{"compound": "GaAlPSb", "space_group": "Pmm2", "system": "sheared by +6.75% between the [010] and [001] axes", "method": "PW91", "remark": "doubtful: the gap is so narrow that the bands may be crossed or inverted", "computed smallest direct gap [eV]": 0.296}
{"compound": "MgInS2I", "space_group": "P2/m", "method": "HSE06@PBE", "computed smallest direct gap [eV]": 2.177}
{"compound": "CoNiSi4", "space_group": "P4/mmm", "method": "PBE", "volume [Å³/atom]": 13.0}
{"compound": "strontium zirconium tin oxide (Sr2ZrSnO6)", "space_group": "Fm-3m", "method": "r2SCAN", "remark": "doubtful: it includes the strain energy of another functional's geometry", "formation energy [eV/atom]": -3.08}